First-principles data

monoclinic InGaZnO$_4$ (P2/m), indium–oxygen divacancy (V$_{In}$–V$_{O}$), Ga and Zn ordered in rows, charge 0, spin 1/2, on the In site with 6 O at a mean 2.19 Å and the O site with 3 In and 1 Zn at a mean 2.12 Å, about Cs symmetry, nucleus: O with 1 Zn at 2.02 Å and 2 In at 2.22 Å, with the most spin by DFT-HSE06 -> l = 1 component of the spin population in the atom's PAW sphere 0.724 electrons
methylated amorphous SiO2 (a model of SiOCH), with 2.8 Si-CH3 and 1.4 OH per nm², reaction O-H* + RuCp2 → O-Ru(C5H5)* + CpH (RuCp2 = bis(cyclopentadienyl)ruthenium), 1.45 nm² cell, gas at 10 Pa by transition-state theory on r2SCAN+rVV10 (remark: this method missed its lab check on sticking probabilities; a lower path may exist; one patch of a glass that a learned potential made; the slab may have a lower form) -> activation energy of the reaction from the adsorbed state, from the local Arrhenius slope at 250 °C 1.96 eV, log10 of the first-order pre-exponential factor for reaction of the adsorbed species in s⁻¹ at 250 °C 12.2, lg(k/s⁻¹) for the reaction starting from the adsorbed state, 250 °C -6.7, log10 of the reverse rate constant in s⁻¹ at 250 °C 6.3, log10 of the probability of reaction per gas-surface collision at 250 °C -19.2